Computed values

At the DFT (PBEsol) level, orthorhombic K2OsCl4Br2 [Imm2] (under 1.5 GPa pressure) shows a d_max from Os to its first coordination shell of 2.452 Å and a volumetric strain of -6.988 %.
According to DFT (PBEsol), marcasite-type osmium diphosphide (-1% strain applied along the [100] axis) has a d_max from Os to its first coordination shell of 2.371 Å and a strain averaged over the two transverse directions of 0.299 %.